Computed values

Task: estimate the PET-MAD-S 1.6 (machine-learned potential) result for ZnCd3Se3Te in P3m1 (remark: without LO-TO splitting).
Answer: top optical phonon 215 cm-1

Task: estimate the PBEsol result for KAsF4 in C2 (+1.5% isotropic strain within the (001) plane) (remark: without LO-TO splitting).
Answer: top optical phonon 590 cm-1

Task: estimate the PET-OMAD-S (machine-learned potential) result for Ta4Au in Fmmm (-1% biaxial strain in the (010) plane).
Answer: energy relative to the unstrained cell 2.323 meV/atom and mean in-plane stress, positive in tension -2.204 GPa

Task: estimate the MACE-MPA-0 (machine-learned potential) result for Be2Hg2ZnS5 in I-4m2.
Answer: energy of formation -0.57 eV/atom

Q: What does SevenNet-l3i5+D3(BJ) (machine-learned potential) give for GaAl2InPAs3 in Pm?
A: The energy of mixing from GaAl3PAs3 and GaIn3PAs3 in the Pmm2 structure is 6.001 meV/atom.

Task: estimate the PBEsol result for Zn3CdMgSe5 in Imm2.
Answer: hole mass (harmonic mean over directions) 0.290 m_e, shear modulus (Hill average) 21.70 GPa, Young's modulus (Hill average) 57.91 GPa, Poisson's ratio (Hill average) 0.334 and longitudinal speed of sound in a polycrystal 4.176 km/s

Task: estimate the PET-OMat-S (machine-learned potential) result for SnGe5C2 in Cmm2 (at 6 GPa) (remark: doubtful: it relaxed to a cell whose proportions differ from the given one's by over 8%).
Answer: lowest optical phonon at the zone centre (negative if imaginary) 67.02 cm⁻¹

Q: What does PBEsol give for AgPtCd2 in P4/mmm?
A: The energy of formation is -0.20 eV/atom.

Task: estimate the PET-OMAD-S (machine-learned potential) result for Mo4GeC2Sb in P-6m2 (remark: without LO-TO splitting).
Answer: top optical phonon 618 cm-1

Task: estimate the LDA result for PdSrO3 in Cmcm.
Answer: hole mass (harmonic mean over directions) 1.978 m_e

Q: What does r2SCAN give for In2Zn2Ag2Se5S in P1 (remark: doubtful)?
A: The hole mass (harmonic mean over directions) is 0.868 m_e.

Q: What does TASK give for CsRbCaThSe4 in P2/m (remark: doubtful)?
A: The hole mass (harmonic mean over directions) is 1.477 m_e.

Q: What does PBEsol give for In2AlGaS4 in C2?
A: The volume is 25.8 Å³/atom.

Task: estimate the r2SCAN result for Li4IrO4 in C2/m (remark: not the ground state; doubtful).
Answer: hole mass (harmonic mean over directions) 2.803 m_e

Task: estimate the PBEsol result for KLi2SbS4 in I-42m (+4.5% shear strain between [110] and [001]).
Answer: static permittivity 8.1

Q: What does MACE-MPA-0 (machine-learned potential) give for rock-salt MgSe in Fm-3m?
A: The volume is 20.8 Å³/atom.